DFT results

MACE-MPA-0 (machine-learned potential) gives In3Al3Sb2As4 (P3m1) (remark: without LO-TO splitting) a maximum zone-center phonon frequency (no LO-TO splitting) of 337 cm-1.
PET-OMat-S (machine-learned potential) gives B₃As₂Sb (Imm2, No. 44) (biaxially strained by -2.4% in the (010) plane) an orientation-averaged phonon thermal conductivity at 300 K of 259.4 W m-1 K-1 and a lattice thermal conductivity (κxx + κyy + κzz)/3 at 300 K with one isotope per element of 304.8 W m-1 K-1.
LDA gives RbLi₂InBr₅Cl (P1, No. 1) (remark: doubtful: it includes the strain energy of another functional's geometry) an E_f of -1.61 eV per atom.
GGA-PBEsol gives alpha′-gallium(III) sulfide (Cc, No. 9) a calculated smallest direct gap of 1.759 eV. In the lab, it shows a band gap of 2.8 eV.